Simulation summary

formula; space group; system; method; remark; result
gas-phase reaction Hf(CH3)2Cp2 + SiH(NH2)3 → HfH(CH3)2Cp + Si(NH2)3(cyclo[CHCHCHCHCH]); -; "second reactant: a molecular model of a hydride on nitride; surface modeled: silicon nitride"; ωB97X-D3(BJ); -; "Hf–H internuclear separation for the new bond in the first-listed product 1.88 Å; BO_Mayer(Hf–H) of the new bond in product 1 0.96; Hirshfeld charge q(Hf) in the first product 0.61 e; r(Si–C) for the bond formed in the second product 1.91 Å; Mayer bond order (MBO) of the newly formed Si–C bond in the second product 0.92; charge on the silicon centre in the second product by Hirshfeld partitioning 0.45 e"
4L GaSe (AbbA BccB CaaC BccB stacking); -; atomic planes listed from the bottom, A/B/C for anions and a/b/c for cations; LDA; not checked against measurements; "interplanar spacing across the van der Waals gap between layers 1 and 2 from the bottom 3.098 Å; interplanar spacing across the van der Waals gap between layers 2 and 3 from the bottom 3.096 Å; interplanar spacing across the van der Waals gap between layers 3 and 4 from the bottom 3.096 Å"
Cr_i in a-SiN:H ([H] = 20 at.%); -; q = +2 e, Fermi level in mid-gap, arithmetic mean over the global-minimum sites of the cells; r2SCAN+rVV10 on r2SCAN geometries; "not checked against measurements; the glass is a bond-switching model; the guest binds to a flaw of the glass in some cells"; "dissolution energy relative to bulk Cr 1.86 eV; solution energy relative to an isolated Cr atom -1.89 eV"
bond cleavage in HCOOH* to yield COOH* and H* on Ir(111) with an acetylacetonate adlayer of 1.9 ligands nm⁻²; -; 1.61 nm² cell, acac: acetylacetonate; harmonic transition-state theory on optB88-vdW//rev-vdW-DF2; "the same calculation in rev-vdW-DF2 missed its lab check on clean surfaces' barriers; any barrier to entering the layer is left out"; log10 of the reactive sticking probability at 300 °C, assuming no blocking by the layer -2.6
reaction [Sn(C2O4)(H2O)2] + C2O4²⁻ ⇌ [Sn(C2O4)2]²⁻ + 2 H2O in aqueous solution; -; ligand, in any protonation state: oxalate; DLPNO-CCSD(T)/CBS//B3LYP-D4 plus ωB97M-V/SMD solvation with no outer waters; "the same calculation in ωB97M-V/SMD missed its lab check; the method's mean absolute error on like measurements is 9.5 log units"; log K for binding at 25 °C 13.7
zinc blende AlN co-doped with 4.17% Ga and 4.17% Lu on the cation sites; -; unstressed, disorder represented by a single Al44Ga2Lu2N48 quasirandom cell; HSE06 on r2SCAN+rVV10 geometries; not checked against measurements; relative energy with respect to the wurtzite phase 55.4 meV per formula unit
a regular Si atom (as a self-trapping site) near the interface of amorphous HfO2 on amorphous SiO2; -; 2.2 Å into the amorphous SiO2 from interface 1, at a site bonded to 4 O; HSE06; "one site in one model; a metastable level; this method missed its lab check"; "E(-1/-2) − EV, with EV of amorphous HfO2 5.30 eV; conduction band minimum of amorphous HfO2 minus the (-1/-2) charge transition level 0.25 eV; E(-1/-2) − EV, with EV of amorphous SiO2 6.11 eV; conduction band minimum of amorphous SiO2 minus the (-1/-2) charge transition level 1.36 eV"
the reaction Mo(PhEt)2* → Mo(cyclo[C(CHCH3)CHCHCHCHCH])(PhEt)* + H* on Mo(321) precovered with 7.8 O per nm²; -; 1.67 nm² cell, PhEt: ethylbenzene; RPBE//rev-vdW-DF2; it binds differently on the clean surface; ΔETS relative to the clean surface (gas-phase reference for both) 3.61 eV
Cu(111) with 9.1 nm⁻² of Cl added to the clean surface; -; one impact of a neutral 15 eV Ar atom, impinging along the normal, 0.1 Å off the middle of the widest gap between top atoms, lateral distances 0.09 Å to Cu sitting 0.5 Å below the top and 1.39 Å to Cu sitting 2.5 Å below the top, 0 K slab, depths referenced to the host's top atom (positive below, negative above); r2SCAN molecular dynamics; one trajectory, not a mean; "depth coordinate of the projectile at time 1.3 fs -3.51 Å; depth coordinate of the projectile at time 8.9 fs -2.86 Å; depth coordinate of the projectile at time 16.6 fs -2.21 Å; depth coordinate of the projectile at time 24.3 fs -1.56 Å; depth coordinate of the projectile at time 34.9 fs -0.88 Å; depth coordinate of the projectile at time 60.2 fs -1.41 Å"
an extra W atom in amorphous Cu50Zr50; -; relaxed from the largest voids, mean over sites; RPBE on r2SCAN geometries; "not checked against measurements; a learned potential made the glass; other atoms move most in some hops"; dissolution energy at the saddle point of the lowest-barrier hop, relative to bulk W 2.00 eV
α-AlF3(01-12) with an added AlF3 monomer; -; ligand transfer F* + CCl4 → Cl* + CFCl3, which hands Cl to the added Al atom (originally bonded to 5 F), 1.92 nm² surface cell; r2SCAN+rVV10; -; "Cl-Al separation at the saddle point (bond formed in the reaction) 2.31 Å; C-F separation at the saddle point (bond formed in the reaction) 3.61 Å; carbon-chlorine distance in the transition-state geometry, for the bond that breaks 2.22 Å; fluorine-aluminum distance in the transition-state geometry, for the bond that breaks 1.64 Å; lower limit of the imaginary vibrational frequency at the transition state 77 cm-1"
amorphous Na2Si2O5 with one added Co atom; -; total cell charge -1, mean over cells of the lowest-energy site; r2SCAN; "this method missed its lab check; a learned potential made the glass"; d_min(Co–X), X = any neighbouring atom 1.96 Å
substitutional Sb at the Ti site 0.4 Å below the Si/Ti-terminated TiSi(210) surface; -; axes b < c < a, Sb relaxes off the site; BEEF-vdW on rescaled rev-vdW-DF2 geometries; the same calculation in rev-vdW-DF2 missed its lab check on pure metals; "substitutional impurity formation energy (μ_Sb set by gaseous SbH3 minus 3/2 H2, μ_Ti by bulk solid Ti) 0.64 eV; solute segregation energy (zero at the corresponding site 5.1 Å deep, negative where this site is more stable) -3.03 eV"
amorphous phase of In-Ga-Zn-O with 3:2:1 cation stoichiometry; -; "O atom (bonded to 2 In and 1 Ga; 2.44 Å from the defect) at an O vacancy holding two H (charge 0; as two H on metals; the missing O was bonded to 1 In, 1 Ga and 1 Zn; nearest metals Ga at 1.8 Å, Zn at 1.9 Å, In at 2.2 Å, Ga at 3.2 Å and Ga at 3.5 Å)"; LAK on r2SCAN geometries; "such values missed their lab check; a learned potential made the glass"; ¹⁷O quadrupole coupling constant (C_Q) 4.50 MHz
bilayer of PtSSe (Se-Pt-S from the bottom) on PtSSe (S-Pt-Se from the bottom) sliding from AbC AcB to AbC BaC stacking; -; atomic planes listed from the bottom, A/B/C for anions and a/b/c for cations; LDA; not checked against measurements; "formation energy of a shear domain wall within the FK model 0.991 eV/nm; line energy of a tensile domain wall in the Frenkel-Kontorova model 1.642 eV/nm; Frenkel–Kontorova soliton width for a tensile wall 4.44 nm"
wurtzite aluminum nitride; P63mc; N self-interstitial adjacent to Hf substituting for Al, most favourable atomic arrangement for each defect charge; HSE06; not checked against measurements; "formation enthalpy change ΔHf of the defect (q = -2, EF = E_VBM) at -1.5% hydrostatic volumetric strain 345 meV; formation enthalpy change ΔHf of the defect (q = -2, EF = E_VBM) at +1.5% hydrostatic volumetric strain -338 meV; E_form(ε_biax = -2%) − E_form(ε_biax = 0), (001) plane, q = -2, EF = EV 1273 meV; E_form(ε_biax = +2%) − E_form(ε_biax = 0), (001) plane, q = -2, EF = EV -1307 meV; ΔE_form (-1% strain, uniaxial stress ∥ [100], q = -2, EF at VBM, most stable orientation) 192 meV; ΔE_form (+1% strain, uniaxial stress ∥ [100], q = -2, EF at VBM, most stable orientation) -261 meV"
bare Pd(111) substrate; -; ordered monolayer of the amine C18H39N (R-NH2 → RNH2*, R = octadecyl), 4.36 × 10¹⁴ molecules/cm², 2 per cell; optB88-vdW on rev-vdW-DF2 geometries; "not checked against measurements; r2SCAN+rVV10's magnetism here may be an artefact; noisy by about 0.05 eV"; work function of the surface without the monolayer 5.58 eV
amorphous Ta50C25N25 with one added Sb atom; -; optimized from starting points in the largest free-volume pockets, avg. over sites; RPBE on r2SCAN geometries; "not checked against measurements; a learned potential made the glass"; dissolution energy relative to bulk Sb 2.17 eV
monoclinic gallium(III) oxide; -; Cl substituting for O adjacent to C substituting for O, charge 0, spin 1/2, on the O site with 3 Ga at a mean 1.91 Å and the O site with 4 Ga at a mean 2.01 Å, about Cs symmetry, nucleus: O with 4 Ga at 1.86 to 2.14 Å, 2.79 Å from the atom with the most spin, mean of 2 alike; r2SCAN on HSE06 geometries; "this charge is never the stable one; in a test radical the isotropic part was over 25% off the all-electron value"; "¹⁷O isotropic hyperfine coupling constant -15.6 MHz; ¹⁷O dipolar hyperfine coupling T (A∥ = a_iso + 2T) -5.93 MHz"
H atom transfer from adsorbed CH2CNH to the Al-terminated NiAl(100) surface, leaving CH2CN*; -; -; optB88-vdW//rev-vdW-DF2; the same calculation in rev-vdW-DF2 missed its lab check; "reaction barrier measured from the adsorbed reactant 1.32 eV; ETS − E(gas-phase reactant) -2.14 eV"
Si2N2O; Cmc21; B on Si's site next to N on O's site, charge +1, spin 1/2, about C1 symmetry, nucleus: B with 3 N at 1.47 to 1.48 Å, part of the defect, 3.42 Å from the atom with the most spin; PBEsol on HSE06 geometries; -; "¹¹B Fermi contact term A_iso -0.05 MHz; A_dip(¹¹B) (A∥ = A_iso + 2A_dip) 0.49 MHz; ¹¹B nuclear quadrupole coupling eQV_zz/h 3.00 MHz; local spin population from Voronoi analysis 0.000 electrons"
a-SiO2 bearing 4.1 Si–CH3 groups per nm²; -; one impact of a neutral 25 eV Xe atom, incident along the normal, on a line that passes 0.98 Å from H 1.2 Å above the top and 1.54 Å from H 1.4 Å above the top, slab at 0 K, at the moment of the greatest force on the projectile; r2SCAN molecular dynamics; "the total energy wasn't well conserved; one trajectory, not a mean; a learned potential made the glass"; instantaneous projectile kinetic energy 15.64 eV
parallel-stacked WSi2N4 bilayer at the 50% point between AbBcBbA BcCaCcB and AbBcBbA CaAbAaC; -; 8 GPa pressure applied perpendicular to the layers, first letter is the lowest site, anion sites in capitals; LDA; not checked against measurements; "energy (enthalpy) relative to AbBcBbA BcCaCcB stacking 39.85 meV per unit cell; interlayer spacing d (between the facing atomic planes) 2.616 Å"
amorphous phase of In-Ga-Zn-O with 2:3:1 cation stoichiometry; -; "O atom (bonded to 2 In and 2 Ga; to 1 In and 2 Ga without the defect; 3.63 Å from the defect) at interstitial H (charge -1; as a hydroxyl; nearest metals In at 2.3 Å, Ga at 2.5 Å, Ga at 2.6 Å, Ga at 2.7 Å and Zn at 3.0 Å)"; r2SCAN; "not checked against measurements; a learned potential made the glass; metals trap two of the electrons, and in HSE06 such forms are almost never as stable as charge +1; includes a lasting rearrangement of the glass; without the cell's charged background, about 0.2 eV higher per unit of positive charge; with the core hole its sign may differ"; "initial-state O 1s binding energy relative to the average for oxygen in the defect-free film -0.03 eV; defect-induced initial-state shift in the O 1s binding energy of the same atom 0.03 eV"
solid Cr(C6H5Cl)(CO)3 (C6H5Cl has SMILES Clc1ccccc1); -; molecular crystal, P212121, Z = 4 (primitive cell); r2SCAN-D4//rev-vdW-DF2; "the same calculation in rev-vdW-DF2 missed its lab check on differences between like compounds; melting and decomposition are ignored; this method overstates metal-organics' vapor pressures, on average over tenfold"; "vapour pressure at 25 °C expressed as log₁₀(p/Pa) -1.3; vapour pressure at 50 °C expressed as log₁₀(p/Pa) 0.0; vapour pressure at 100 °C expressed as log₁₀(p/Pa) 2.1; vapour pressure at 150 °C expressed as log₁₀(p/Pa) 3.8; sublimation temperature T_sub at a vapour pressure of 1 mmHg 373 K"
rutile stannic oxide; -; interstitial Fe atom, 1 × 10^20 defects per cm^3, each with charge +2 and 4 unpaired electrons, no scattering by free carriers, mean over crystal directions; r2SCAN + T-matrix and Boltzmann transport; "this method missed its lab check on dopants that give free carriers; the defect's scattering is probably a little low; leaves out scattering by the defect's spin or reorientation"; "κ_lat(200 K) 44.5 W m-1 K-1; κ_lat(400 K) 23.9 W m-1 K-1; κ_lat(600 K) 16.5 W m-1 K-1"
Si0.5Ge0.5(100)-2×1:H (one per dimer atom) after H→Cl exchange at 0.8 per nm²; -; recoil ejection of SiCl from the surface, outward momentum normal to the surface imparted to the entire SiCl moiety, attached via 3 Si–Ge bonds with its Si lying 1.94 Å beneath the topmost atom, 1.22 nm² simulation cell, 0 K; PBEsol on r2SCAN geometries; not checked against measurements; single-point removal energy of neutral SiCl with no geometry optimization 5.80 eV
reaction Pt(CH3)3(Cp)* → Pt(CH3)2(Cp)* + CH3* on Si-terminated PtSi(011) (axes b < a < c) precovered with 5.7 I per nm²; -; surface cell area 1.58 nm²; optB88-vdW//rev-vdW-DF2; "the same calculation in rev-vdW-DF2 missed its lab check on clean surfaces' barriers; the surface itself rearranges"; "reaction barrier measured from the adsorbed reactant 1.13 eV; ETS − E(gas-phase reactant) 0.54 eV"
fluorine-doped silicate glass (SiOF) with 7 at% F (Si36F8O68 supercell); -; reaction Si-F + H2S → Si-SH + HF of one molecule with one Si-F bond, one typical 1.58 Å bond, first coordination shell of the target Si: 1 × F at 1.58 Å and 3 × O at 1.61, 1.61, 1.61 Å, leaving F 1-fold coordinated by Si; rev-vdW-DF2 on r2SCAN+rVV10 geometries; "not checked against measurements; the glass is a bond-switching model"; pre-reaction complex (PRC) formation energy from the free gas molecule and the empty glass host 0.84 eV
intermetallic Ni3Sn4; C2/m; Ni3Sn4 prototype, axes b < c < a, β = 105°, pulled along [100] with the remaining stresses relaxed to zero; r2SCAN; -; "transverse strain ε_[010] under an applied tensile strain of 13.1% -5.4 %; transverse strain ε_[010] under an applied tensile strain of 13.8% -6.0 %; transverse strain ε_[010] under an applied tensile strain of 14.1% -6.9 %; transverse strain ε_[010] under an applied tensile strain of 14.4% -10.9 %; transverse strain ε_[010] under an applied tensile strain of 15% -12.2 %"
vacancy-compensated Y-doped Pca2₁ HfO2, Y on 6.25% of cation sites and vacancies on 1.56% of O sites; -; coherent with the (111) plane of the polar phase at -3% biaxial strain, in its own most stable orientation, one SQS supercell (Hf30Y2O63); HSE06 on r2SCAN+rVV10 geometries; not checked against measurements; calculated bandgap (counting any defect levels) 5.66 eV
Si(100)-(2×1), with one OH and one H on each dimer, and every OH on the same side of the row; -; "C atom (bonded to 3 H and N; one of 6 alike) of intact adsorbed Al(NMe2)3, coverage 0.85 per nm²"; PBEsol ΔSCF on r2SCAN+rVV10 geometries; "its lab check passed, but had no case like this; the surface is metastable, as it has a lower form; at best metastable, as a reacted form is lower"; C 1s core ionization energy (relative to the vacuum level of the surface with no adsorbate, calibrated using one experimental peak) 289.76 eV